First-principles data

GeSiN2O [P2_1, monoclinic] by GGA-PBEsol => cell volume per atom 12.9 Å3/atom
BiAsSeTe2 [R3m, rhombohedral], sheet, 3 layers by optB86b-vdW (remark: doubtful) => ionisation energy 5.12 eV
Ca12Si3GeO4 [Pmm2] by HSEsol (remark: doubtful: it includes the strain energy of another functional's geometry) => mixing energy relative to Ca3SiO and Ca3GeO in the Imma structure -0.252 meV/atom
zirconium titanate (ZrTiO4) [I-4m2, tetragonal], (100) facet, 5.9 Å film by MACE-MPA-0 (machine-learned potential) => surface energy γ 0.62 J m⁻²
(100)-oriented ZrTiSi2 surface [Pmn2_1, orthorhombic], 5.6 Å film by WC (remark: doubtful: it includes the strain energy of another functional's geometry) => surface energy γ 2.04 J m⁻²
(111)-oriented L12 MnZn3 surface, 4.4 Å film by GGA-PBE (remark: not the ground state) => work function φ 4.29 eV
(11-20)-oriented PdCoO2 delafossite surface, 4.2 Å film by LDA => surface energy γ 2.06 J m⁻²
SrAl4 [I4/mmm] by PBE+D3(BJ) (remark: doubtful: it includes the strain energy of another functional's geometry) => E_f -0.20 eV/atom
HfZrTi2O8 [P2] by r2SCANh (remark: doubtful: it includes the strain energy of another functional's geometry) => mixing energy relative to ZrTiO4 and HfTiO4 in the P2/c structure 0.219 meV/atom
1T-chromium ditelluride [P-3m1, trigonal], sheet, 1 layer by HSE => calculated band gap Eg 0.00 eV
M'-type yttrium tantalate, yttrium-site lanthanum (La_{Y}), 1 in 4 by GGA-PBE (remark: doubtful: it includes the strain energy of another functional's geometry) => substitutional energy 0.46 eV
ullmannite-type PdSbSe, selenium-site bromine (Br_{Se}), 1 in 8 by GGA-PBEsol => density of states within about 0.4 eV of the Fermi energy 0.375 states/eV per atom
Ta3Nb2VN6 [P3, trigonal] by MACE-MPA-0 (machine-learned potential) => E_f -0.98 eV/atom
(110)-oriented zinc-blende tin carbide surface [F-43m, cubic], 5.4 Å film, hydrogen-capped by LDA => calculated direct gap Eg,dir 2.477 eV
Al2PCl [Pmn2_1, orthorhombic], sheet, 1 layer by HSE06@PBE => calculated band gap Eg 1.24 eV
(010)-oriented CsGeBr2Cl surface [Cm, monoclinic], 12.0 Å film by PET-MAD-S 1.6+D3(BJ) (machine-learned potential) => surface energy γ 0.17 J m⁻²
InGa2N3 [P3m1], Mg substituting for Ga (site 2 of 4), 1 in 12 by MACE-MPA-0 (machine-learned potential) => substitutional energy -0.30 eV
CdI2-type tin(IV) selenide, sheet, 3 layers by LDA => electron affinity (EA) 5.39 eV [experimental value: SnSe2 (P-3m1): electron affinity 5.18 eV (n-type)]
(010)-oriented Ga2GeSiO7 surface [Cm, monoclinic], 8.1 Å film by PBE+D3(BJ) => electron affinity (EA) 5.57 eV
Si3CGe2 [P3m1, trigonal], neutral antisite carbon on the silicon sublattice (C_{Si}) (next to 4 Ge), 24-atom cell by GGA-PBEsol => mean outward relaxation of the nearest neighbours around the defect -0.269 Å, maximum host-atom displacement 0.325 Å
Co2InSb [P2_1, monoclinic] by GGA-PBEsol => cell volume per atom 15.1 Å3/atom
AlB2-type zirconium diboride by LDA => E_f -1.10 eV/atom [experimental value: formation enthalpy -322.59 kJ/mol (298 K)]
(001)-oriented Ni2Cu3 surface [C2/m, monoclinic], 12.0 Å film by GGA-PBEsol (remark: doubtful) => density of states within about 0.2 eV of the Fermi energy 0.937 states/eV per atom
MgZnHfSnO6 [R3, rhombohedral] by HSE03 => calculated band gap Eg 4.64 eV